Simulation summary

According to rev-vdW-DF2, the reaction Ir(CH2CHCH2)3* → Ir(CH2CHCH2)2* + CH2CHCH2* on Ir(211) precovered with 2.2 CH2CHCH2 per nm² (1.82 nm² cell) has an Ir-C bond length in the transition state (breaking bond) of 2.33 Å, an imaginary frequency of the transition state (magnitude, rigid slab) of 145 cm^-1, a q_Bader(ads) at the TS of -0.38 e and a zero-point vibrational energy correction to the forward reaction barrier of 0.00 eV.